Calculated properties

Within r2SCAN, ordered In0.5Ga0.5Sb0.75As0.25 (space group Pm) is found to have an energy of formation of -0.26 eV per atom.
Within M05-2X, K3Na6SbAs2O12 (space group I222) is found to have a calculated smallest direct gap of 8.143 eV.
BeAg2SiS4 (space group P1) was studied in PET-OMAD-S (machine-learned potential), where its transverse speed of sound in a polycrystal equals 2.321 km/s and its elastic Debye temperature equals 293.3 K.
Within LDA, Mn3Pd4In (space group I4/mmm) (pressure: 8 GPa) (remark: not the ground state) is found to have a density of states within about 0.2 eV of the Fermi level of 0.595 states/eV per atom, a spin polarisation near the Fermi level of -48.87 % and a largest spin moment on one atom of 3.565 μB.
PI5 (space group P4/nmm) (pressure: 2 GPa) was studied in rev-vdW-DF2 (remark: doubtful), where its density of states within about 0.4 eV of the Fermi level equals 0.689 states/eV per atom.
Si20H46N2O2Zn2 (space group P-1) was studied in rVV10, where its bulk modulus equals 7 GPa.
CrMnF6 (space group R-3) was studied in r²SCAN+rVV10, where its volume equals 11.4 Å³ per atom.
Re3Co (space group P6_3/mmc) (cell parameters taken from Mn3Co) was studied in r2SCAN, where its density of states within about 0.2 eV of the Fermi level equals 0.645 states/eV per atom.
MnCu2Ga (space group Fm-3m) (started as Fm-3m) was studied in RPA@PBEsol (remark: doubtful: it includes the strain energy of another functional's geometry), where its energy of formation equals -0.12 eV per atom.
Ta3Cd2 (space group I4/mmm) was studied in MACE-MPA-0 (machine-learned potential) (remark: doubtful: it relaxed to a cell whose proportions differ from the given one's by over 8%), where its elastic constant C44 equals 57.74 GPa, its Poisson's ratio (Hill average) equals 0.364, its longitudinal speed of sound in a polycrystal equals 3.215 km/s, its transverse speed of sound in a polycrystal equals 1.488 km/s and its elastic Debye temperature equals 185.9 K.
LaYMgAl (space group P4mm) was studied in AM05 (remark: doubtful: it includes the strain energy of another functional's geometry), where its energy of formation equals -0.24 eV per atom.
ordered AlP0.5As0.375Sb0.125 (space group P3m1) was studied in GFN1-xTB (tight binding), where its bulk modulus equals 69 GPa.
W2CoPt2Ni (space group P4mm) was studied in MACE-MPA-0 (machine-learned potential), where its volume equals 14.2 Å³ per atom.
Hf2FeSi (space group Cmcm) was studied in r²SCAN+rVV10, where its density of states within about 0.2 eV of the Fermi level equals 0.451 states/eV per atom, its spin polarisation near the Fermi level equals 6.44 % and its largest spin moment on one atom equals 1.413 μB.
Within MS-PBEl, Zr5Te4 (space group I4/m) is found to have a density of states within about 0.2 eV of the Fermi level of 0.598 states/eV per atom.
Within PBEsol, Hf2Zr2NbN5 (space group R-3m) (cell parameters taken from Hf2Ti2NbN5) is found to have a calculated band gap of 0.00 eV.